Computed values

crystal & symmetry & case & functional & remark & result \\
\hline
hexagonal Ba2Sr3InGa5 & P-6m2 & substitutional La impurity at the Sr site (La_Sr) (14-fold site), 1 in 12 & GGA-PBEsol & - & ΔE_sub -0.33 eV \\
Mg2Sc3Ni2 & - & (110)-oriented slab, about 11 Å thick (on the ordered crystal's own axes), with In for the outermost Mg & GGA-PBEsol & - & WF 3.97 eV \\
triclinic Sn2SiGe2 & P1 & neutral Si vacancy defect (Vac_Si) (next to 3 Ge and 1 Sn), 30-atom cell, from the pure elements & r²SCAN & doubtful: it includes the strain energy of another functional's geometry & formation enthalpy 0.85 eV \\
cubic Fr2NbBr6 (110) surface & Fm-3m & 11.4 Å film & HISS & - & WF 4.73 eV \\
Li2InAlSe4 & I-42m & Ti substituting for In, 1 in 4 & r²SCAN+rVV10 & - & ΔE_sub -0.69 eV \\
trigonal UV2O6 & P-31m & substitutional Ga impurity at the vanadium site (Ga_V), 1 in 6 & r²SCAN & doubtful & D(E) averaged from about 0.4 eV below to about 0.4 eV above EF 0.328 states/eV per atom; degree of spin polarisation around EF 99.93 % \\
hexagonal WMoGe2 & P-6m2 & - & GGA-PBEsol & - & Debye temperature from elastic constants 400.4 K \\
orthorhombic Ca2SnO4 & Pbam & substitutional Gd impurity at the Ca site (Gd_Ca), 1 in 8 & GGA-PBEsol & doubtful & total spin moment per cell 6.958 Bohr magnetons; largest atomic spin magnetic moment 6.826 Bohr magnetons \\
alpha-TeO2 & - & substitutional Fe impurity at the Te site (Fe_Te), 1 in 16 & GGA-PBEsol & - & total spin moment per cell 4 Bohr magnetons; largest atomic spin magnetic moment 2.779 Bohr magnetons \\
tetragonal Sc5AgSe8 & I-4m2 & substitutional Al impurity at the Sc site (Al_Sc) (4-fold site), 1 in 10 & r²SCAN & - & calculated largest energy gap near the Fermi level 1.182 eV; calculated energy gap between occupied and unoccupied states 1.182 eV \\
cubic PtRh3Al4 & Im-3m & - & GGA-PBEsol & - & calculated bandgap 0.00 eV \\
La3Zn2Ga & Cmmm & neutral La vacancy (next to 4 Ga and 4 Zn), 24-atom cell & HSE & - & D(E) averaged from about 0.4 eV below to about 0.4 eV above EF 0.819 states/eV per atom \\
Ge2SnN4 & R3m & - & GGA-PBEsol & - & density 6.857 g/cm³; average distance from each atom to its closest neighbor 1.981 angstrom; lattice parameter along the a axis 6.006 angstrom; unit-cell parameter c 14.88 angstrom; mean bond length at the Sn site for 4-fold coordination 2.079 angstrom \\
NbCrP & P31m & Cl substituting for P (next to 6 Cr and 3 Nb), 1 in 9 & PET-OMat-S (machine-learned potential) & - & ΔE_sub 3.80 eV \\
β2-Na2ThF6 & - & substitutional Cl impurity at the F site (Cl_F) (3-fold site), 1 in 18 & HSE & - & calculated largest energy gap near the Fermi level 7.668 eV; calculated energy gap between occupied and unoccupied states 7.668 eV \\
tetragonal Zr5TiIr2 & P-4m2 & - & r²SCAN & - & D(E) averaged from about 0.4 eV below to about 0.4 eV above EF 1.155 states/eV per atom \\